According to PBEsol+DMFT at 600 K with a fixed double counting, MoCrGe4 (space group F222) (double counting: fixed, bands: pbesol, kelvin: 600) has a magnetic-ion contribution to the states at the poorer edge of the DMFT gap (0 if there is no gap or a wide band sets it) of 0.00 %.
At the PBEsol+DMFT at 600 K with a fixed double counting level, Fe2Rh3BeAl4 (space group P4/mmm) (double counting: fixed, bands: pbesol, kelvin: 600) shows a magnetic-ion contribution to the states at the poorer edge of the DMFT gap (0 if there is no gap or a wide band sets it) of 0.00 %.